Computed values

Off-center substitutional P at the Ti site in TiSi2 (Cmcm) was studied in GGA-PBEsol (remark: not checked against measurements), where its formation energy above that of the most favorable P site, at the Ti-rich extreme where the formation energy of a native defect falls to zero equals 4.71 eV, its formation energy above that of the most favorable P site, at the Si-rich extreme where the formation energy of a native defect falls to zero equals 0.92 eV and its relative formation energy of P (most stable site = 0) at chemical potentials midway between the two limits equals 2.82 eV.
Within RPBE, a phosphorus interstitial defect (P_i) in Ni2Si (Pnma) (remark: not checked against measurements; a host atom left its site as it relaxed) is found to have a formation energy above that of the most favorable P site, at the Ni-rich extreme where the formation energy of a native defect falls to zero of 4.32 eV, a formation energy above that of the most favorable P site, at the Si-rich extreme where the formation energy of a native defect falls to zero of 2.27 eV and a relative formation energy of P (most stable site = 0) at chemical potentials midway between the two limits of 3.29 eV.
Within GGA-PBEsol, a substitutional phosphorus dopant (P_Mo) in Mo (Im-3m) (remark: not checked against measurements) is found to have a relative formation energy of P (most stable site = 0) of 0.00 eV.
Within GGA-PBEsol, off-center P on the V site in VSi2 (P6_222) (remark: not checked against measurements) is found to have a formation energy above that of the most favorable P site, at the V-rich extreme where the formation energy of a native defect falls to zero of 5.64 eV, a formation energy above that of the most favorable P site, at the Si-rich extreme where the formation energy of a native defect falls to zero of 0.32 eV and a relative formation energy of P (most stable site = 0) at chemical potentials midway between the two limits of 2.98 eV.
Within GGA-PBEsol, phosphorus on the nickel site (P_Ni) in NiSi (Pnma) (remark: not checked against measurements) is found to have a formation energy above that of the most favorable P site, at the Ni-rich extreme where the formation energy of a native defect falls to zero of 4.14 eV, a formation energy above that of the most favorable P site, at the Si-rich extreme where the formation energy of a native defect falls to zero of 0.01 eV and a relative formation energy of P (most stable site = 0) at chemical potentials midway between the two limits of 2.08 eV.
Phosphorus on the silicon site (P_Si) in NbSi2 (P6_222) was studied in r²SCAN (remark: not checked against measurements), where its formation energy above that of the most favorable P site, at the Nb-rich extreme where the formation energy of a native defect falls to zero equals 0.00 eV, its formation energy above that of the most favorable P site, at the Si-rich extreme where the formation energy of a native defect falls to zero equals 0.00 eV and its relative formation energy of P (most stable site = 0) at chemical potentials midway between the two limits equals 0.00 eV.